Calculated properties

At the r2SCAN, static, by perturbation theory level, RbZnVO4 in Pna21 shows a powder's static d of 2.35 pm/V and a static d for like polarisations in the best direction of 3.51 pm/V. At the r2SCAN, static, by perturbation theory level, CaBeSiO4 in Cc shows a powder's static d of 0.63 pm/V and a largest static d for like polarisations of 0.93 pm/V.